rhombohedral CuCoS2 (R-3m), (11-20)-oriented surface, 14.9 Å film
functional: HISS
calculated band-gap energy: 1.70 eV

DyTiGe, (001) film, about 8 Å thick, with Lu for the outermost Dy
functional: rev-vdW-DF2+U
WF: 3.31 eV